Task: estimate the ωB97M(2)//ωB97M-V result for the gas-phase reaction Ru(acac)3 → Ru(acac)2(CH3) + CH3C(O)CHCO (acac: acetylacetonate) (remark: the same calculation in ωB97M-V missed its lab check on main-group barriers; the saddle lies below the separated products; a bond opens before this saddle, over an unknown barrier).
Answer: activation enthalpy at 298 K (one step) 230.6 kJ/mol

Q: What does r²SCAN on PBEsol geometries give for amorphous IrAl (melt-quenched) (remark: a learned potential made the glass)?
A: The density of states at the Fermi level is 0.41 states/(eV atom) and the energy above the Pm-3m crystal is 0.426 eV/atom.

Task: estimate the r²SCAN+rVV10 result for a C atom (in C6H18N3Zr; bonded to 3 H and N; C-N 1.46 Å) of reacted Zr(NMe2)4 (split into C6H18N3Zr (on O and Zr) and C2H6N (on Zr)) on clean (-111)-oriented monoclinic ZrO2 surface (at a coverage of 0.75/nm²) (remark: other products may be lower).
Answer: shortest bond length C-H 1.09 Å, longest bond length C-H 1.10 Å and height above the adsorbate-free surface's top heavy atom 2.0 Å

Q: What does r2SCAN give for Cl in place of Si at the WSi2(110) (tetragonal) / TaN(0001) (WC-type, Ta-terminated) coincidence interface (A = 0.71 nm² per solute, coincidence lattice of 4:9 surface meshes, azimuthal rotation 0.2°, TaN strained by 3.1% and 2.3%) (remark: this method missed its lab check; an idealized interface, with no sites tried inside the TaN; the host has moments that may be an artifact; the conductor would break within itself first)?
A: The Rice-Wang change in the work of separation per solute atom (negative if embrittling) (solute on the WSi2 fracture surface) is -3.89 eV and the change in the work of separation per area (solute on the WSi2 fracture surface) is -0.88 J/m².

Task: estimate the rev-vdW-DF2 result for HBr* on Si-terminated C54-TiSi2(111) precovered by Br* at 8.8 nm⁻² (supercell area of 1.36 nm²) (remark: the surface itself rearranges; an adsorbed state may be short-lived; the layer has a lower arrangement that the search missed; the search may have missed a lower arrangement of the layer; may include a further rebuilding of the surface; the layer is metastable).
Answer: Br-H bond length within the adsorbate 1.45 Å

Q: What does ωB97M-V//ωB97X-D3(BJ) give for Ir(SiH3)(CO)4⁺ → CO⁺ + Ir(SiH3)(CO)3 (gas phase) (remark: not checked against measurements)?
A: The dissociation energy at 0 K is 7.53 eV.

Q: What does RPBE on rescaled rev-vdW-DF2 geometries give for an adsorbed H atom on NiSi2(111) with Si termination (lowest-energy site at a coverage of 2.0 H/nm²) (remark: the same calculation in rev-vdW-DF2 missed its lab check on pure metals)?
A: The adsorption energy (H taken from gaseous ½ H2, negative if exothermic) is -0.22 eV.

Task: estimate the harmonic transition-state theory on rev-vdW-DF2 result for the reaction of adsorbed Si3H8 with adsorbed Br to form adsorbed SiH3SiH2SiH2 and adsorbed HBr on the Si-terminated (10-12) facet of NbSi2 (remark: this method missed its lab check on barriers; only an estimate, as no saddle converged).
Answer: log10 of the forward rate constant in s⁻¹ (200 °C, per site at unit coverages) -1.6, log10 of the forward rate constant in s⁻¹ (300 °C, per site at unit coverages) 1.1, log10 of the forward rate constant in s⁻¹ (400 °C, per site at unit coverages) 3.1 and log10 of the backward rate constant in s⁻¹ (300 °C, per site at unit coverages) 8.9

Task: estimate the ωB97X-D3(BJ) result for gaseous IrH2Cl2⁺ (triplet, cation of: dichlorodihydridoiridium).
Answer: Hirshfeld charge on the Ir atom 0.52 e, Hirshfeld charge on each H atom 0.10 e, Hirshfeld charge on each Cl atom 0.14 e, Hirshfeld spin population on the Ir atom 1.09, Hirshfeld spin population on each H atom -0.01 and Hirshfeld spin population on each Cl atom 0.46

Task: estimate the HSE06 (partly with r²SCAN force constants) + T-matrix and Boltzmann transport result for Mn on Si's site in 4H-SiC (P63mc) (4H polytype, quasi-cubic (k) Si site, charge -2, 5 unpaired electrons, no free-carrier scattering, averaged over directions) (remark: the same calculation in r2SCAN missed its lab check on dopants that give free carriers; the defect's scattering is probably a little low; leaves out scattering by the defect's spin or reorientation).
Answer: threshold defect concentration (lowering the lattice thermal conductivity at 300 K by 10%) 3.3e+18 cm⁻³ and threshold defect concentration (lowering the lattice thermal conductivity at 300 K by 50%) 7.9e+19 cm⁻³

Q: What does PBE0-D3(BJ) give for the gas-phase reaction P(OEt)3 → PH(OEt)2 + MeCHO (remark: not checked against measurements)?
A: The activation enthalpy at 298 K (one step) is 245.4 kJ/mol and the activation entropy at 298 K and 1 bar (one step) is -16 J/(mol K).

Q: What does DD-r²SCAN give for a vacant N site in AlN (M_tot = 0 μ_B at q = +3, M_tot = 1 μ_B at q = +2) (remark: such values missed their lab check)?
A: The emission width at 0 K (electron capture at charge +3) is 0.59 eV.